First-principles data

Task: estimate the optB86b-vdW result for NiAgRuCu₂Al₅ (space group Cm, #8) (remark: doubtful: it includes the strain energy of another functional's geometry).
Answer: energy of mixing from NiAg2Cu2Al5 and NiRu2Cu2Al5 in the Cm structure -9.082 meV/atom